First-principles data

crystal  symmetry  theory  net spin moment [μB/atom]
Cs2KCuF6 double perovskite  -  r²SCAN  0.00
ordered EuGa0.5Al1.5  No. 166  r²SCAN  0.00
KCu2As4  No. 139  r²SCAN  0.00
NaAuTe  No. 51  rev-vdW-DF2  0.00
Li3Cr5MoF18  No. 150  r2SCAN+U  0.56
MgAl2Se4  P3m1  HSE06  0.00
SrMo2P2  No. 139  PBE  0.00
SrHfS4  No. 131  r2SCAN+rVV10  0.00